First-principles data

crystal, method, remark, longest Si-I bond length in the adsorbate [Å]
SiI3N(CH3)2 on Si-terminated Mo3Si(110), rev-vdW-DF2, an adsorbate has partly split, 2.99